Simulation summary

Pd3Zn (I4/mmm) / DFT (r2SCAN) / shear modulus: 41 GPa / Young's modulus: 114 GPa
B3 AlAs / r2SCAN+rVV10 / net moment: 0.00 μB/atom
La5Te5S2 (C2/m) / r2SCAN+rVV10 / volume: 33.2 Å³/atom
SrPbTi2O6 (Amm2) / HSEsol / volume: 11.9 Å³/atom
Zr2ZnAs (P21/m) / DFT (r2SCAN) / volume: 18.6 Å³/atom
LaAuO3 (Pbcm) / hybrid DFT (HSE06) / net moment: 0.00 μB/atom
ZnInPSe (R3m) / DFT (r2SCAN) / net moment: 0.00 μB/atom
Sc3SnB (Pm-3m) / the bands' velocities (r2SCAN, with PBEsol's spin-orbit correction) / plasma energy in r2SCAN, with any correction for spin-orbit coupling: 1.50 eV
TiZn2Al (P4/mmm) / linear response in r2SCAN / electron-phonon coupling λ: 0.17
ThSiO4 (I41/amd) / DFT (r2SCAN) / density: 6.65 g/cm³ / energy above competing phases: -20 meV/atom / cohesive energy: 7.26 eV/atom; vs experiment: density = 6.669 g/cm³ (thorite, 298 K)
TaBr4Cl (P-1) / HSE06 with spin-orbit coupling / inversion energy by HSE06 (negative if inverted): 3.12 eV / band gap by HSE06 with spin-orbit coupling: 2.97 eV / topological band gap by HSE06: 0.00 eV
tusionite (MnSn(BO3)2), (01-12) face / r2SCAN+U / ionization energy: 7.00 eV